LDA gives the Al4GeO8(001) surface (space group C2/m, No. 12) (t_film = 7.6 Å) an electron affinity of 5.00 eV. SCAN gives a neutral Hf-on-Si antisite defect (6-fold site) in Hf3Si3P8 (space group C2, No. 5) (28-atom supercell, referenced to the pure elements) (remark: doubtful: it includes the strain energy of another functional's geometry) an energy of formation of -2.58 eV. PBE gives scandium aluminate (space group R-3c, No. 167) a D_calc of 4.104 g/cm³, an average nearest-neighbor distance ⟨dNN⟩ of 1.930 angstrom, a unit-cell parameter a of 5.165 angstrom, a length of lattice vector c of 12.60 angstrom and a Sc–neighbour distance averaged over the 3 closest atoms of 2.042 angstrom. Experimentally, ScAlO3 (perovskite, Pnma) has a density of 4.28 g/cm³. PBE gives a Cr-for-Mo substitution (site 3 of 3) in Mo5W2 (space group C2/m, No. 12) (1 out of 20) a unit-cell parameter a of 9.449 angstrom, a unit cell dimension b of 4.474 angstrom, a length of lattice vector c of 5.246 angstrom, a mean dopant–neighbour distance over the 8 closest atoms of 2.714 angstrom and a relative variation of the volume per atom of -0.809 %.